Computed values

cubic TiN (100)/monoclinic AlGa3N4 (010) [wurtzite (11-20)]
functional: r2SCAN+rVV10
remark: this method failed a lab check: work of separation
interface separation energy: 1.25 J/m^2

tetragonal Mo3B2 (110)/cubic Mg2Sn (111)
functional: r2SCAN+rVV10
shortest interatomic distance across the interface: 2.77 angstrom
interfacial dipole energy: 1.82 eV

Im-3m Mo(100) on Fm-3m LiF(100)
functional: r2SCAN+rVV10 with HSE06 band edges
remark: this method failed a lab check: a barrier's change between two metals on one substrate
Schottky barrier height for electrons: 4.54 eV
Schottky barrier height for holes: 7.31 eV

rhombohedral ZrCl2 (0001)/tetragonal CuInSe2 (101) heterojunction
functional: r2SCAN+rVV10 with HSE06 band edges
valence band step from CuInSe2 to ZrCl2: 1.15 eV
conduction band step from CuInSe2 to ZrCl2: 1.78 eV

cubic CdSe (111)A/rhombohedral Bi2Se3 (0001) heterojunction
functional: r2SCAN+rVV10 with HSE06 band edges
valence band step from Bi2Se3 to CdSe: -0.309 eV
conduction band step from Bi2Se3 to CdSe: 0.860 eV

Sr0.5Ca0.5ZrO3/La0.5Y0.5ScO3 on KNbO3(001)
functional: a dielectric-dependent hybrid + SOC
remark: this method failed a lab check: barrier for electrons
conduction band step from Sr0.5Ca0.5ZrO3 to La0.5Y0.5ScO3: 0.906 eV

Fm-3m BaO(100) on Fm-3m K2Se(111)
functional: r2SCAN+rVV10 with HSE06 band edges
valence band step from K2Se to BaO: -0.0371 eV
conduction band step from K2Se to BaO: 0.229 eV

bcc Na (111)/MAX-phase Ti2AlN (0001)
functional: r2SCAN+rVV10
interface separation energy: 1.45 J/m^2
shortest interatomic distance across the interface: 2.97 angstrom
Φ(Na) − Φ(Ti2AlN): -2.19 eV

hexagonal Pd2Si (10-10)/orthorhombic BaB2Se6 (001)
functional: r2SCAN+rVV10
remark: this method failed a lab check: work of separation
interface separation energy: 0.779 J/m^2

Sc3MgN [Pm-3m]
functional: r2SCAN
E_form: -0.90 eV/atom

cubic HfO2 (110)/cubic CdSe (110) heterojunction
functional: r2SCAN+rVV10 with HSE06 band edges
valence band step from CdSe to HfO2: -2.02 eV
conduction band step from CdSe to HfO2: 2.02 eV

Pt on AlP(001)
functional: r2SCAN
specific interface energy γi: -1.91 J/m^2

cubic GeTe (111)/rhombohedral Bi2Te2S (0001)
functional: r2SCAN+rVV10
interface separation energy: 0.425 J/m^2
shortest interatomic distance across the interface: 3.23 angstrom
interfacial dipole energy: 0.223 eV

tetragonal Sr3Ti2O7 (001)/tetragonal Sr2TiO4 (001) heterojunction
functional: r2SCAN+rVV10 with HSE06 band edges
valence band step from Sr2TiO4 to Sr3Ti2O7: 0.0916 eV
conduction band step from Sr2TiO4 to Sr3Ti2O7: 0.00950 eV

P63/mmc MnBi(10-11) on P63/mmc Ru(10-10)
functional: r2SCAN+rVV10
interface separation energy: 3.66 J/m^2
shortest interatomic distance across the interface: 2.42 angstrom
Φ(MnBi) − Φ(Ru): -1.35 eV

monolayer Bi2Te3 stacked on monolayer HfSSe
functional: HSE06 with r2SCAN's spin-orbit shift
theoretical Eg(HfSSe): 1.41 eV